KNaSrCaI6 (space group R3), -1% uniaxial strain along [11-20] / PBEsol / total energy per atom referenced to zero strain: 0.164 meV per atom / axial stress under uniaxial loading (tensile positive): -0.113 GPa
cubic GaHf4O8 (space group No. 216), -1.5% biaxial strain in the (001) plane, other dimensions held / CHGNet 0.3.0 (machine-learned potential) / total energy per atom referenced to zero strain: 3.116 meV per atom / ⟨σ∥⟩ (tension positive): -2.206 GPa